DFT results

A surface W atom (bonded to 10 W, and to Al of the adsorbate; level with the adsorbate-free surface's top heavy atom) beside intact adsorbed AlCl3 on adsorbate-free W(110) (0.88 nm⁻² coverage) was studied in r²SCAN ΔSCF on r²SCAN+rVV10 geometries (remark: its lab check passed, but had no case like this; at best metastable, as a reacted form is lower), where its core-level W 4f7/2 binding energy (from the Fermi level, calibrated to one measured line) equals 31.01 eV, its core-level W 4f7/2 binding-energy shift (relative to the substrate's own line) equals -0.38 eV, its initial-state part of the W 4f7/2 shift (relative to the substrate's own line) equals -0.25 eV and its final-state (screening) part of the W 4f7/2 shift (relative to the substrate's own line) equals -0.13 eV.